[rVV10] Pt3ZrSe5Te3 [P3m1, #156], Br on the Se site (site 5 of 5), 1 in 15: substitution energy = -0.38 eV
[HSE06] Y2Si2O7 [P21/m, #11], S on the O site (site 5 of 5), 1 in 28: substitution energy = 3.78 eV
[GGA-PBEsol] Pd3Se8 [R-3], Cu substituting for Pd, 1 in 9: substitution energy = 0.71 eV
[PET-OMat-S (machine-learned potential)] Mg2RuPt9 [P4/mmm], Pd substituting for Ru, 1 in 4: substitution energy = -0.60 eV
[HSE06+D3(BJ)] Sb2AsS2 [C2/m, #12], Ta on the Sb site (5-fold site), 1 in 12: substitution energy = -0.14 eV
[r2SCAN+SOC] SrPd4Ag [F-43m], Ba substituting for Sr, 1 in 4: substitution energy = 0.51 eV
[GGA-PBEsol] YCaSe2 [P4/mmm, #123], Pb on the Ca site, 1 in 8: substitution energy = 3.67 eV
[vdW-DF] Ga5In2P2As5 [P1, #1], Al on the In site (next to 4 As), 1 in 4 (remark: doubtful: it includes the strain energy of another functional's geometry): substitution energy = -0.87 eV